Simulation summary

- orthorhombic NiSi (nickel monosilicide) (Pnma), F-O pair (F off-centre on a vacant Si site and O off-centre on a vacant Ni site), MnP type structure, 96-site supercell, 4.93 Å apart, on lattice sites 3.75 Å apart, sharing no host neighbours, F beside 3 Ni, O beside 3 Si: r2SCAN nearest O–Si separation 1.74 Å, displacement of O from the ideal lattice site 1.17 Å